{"compound": "InGaAl2O6", "space_group": "Cm", "method": "DFT-LDA", "remark": "doubtful: it includes the strain energy of another functional's geometry", "energy of mixing from GaAlO3 and InAlO3 in the Cm structure [meV/atom]": -13.56}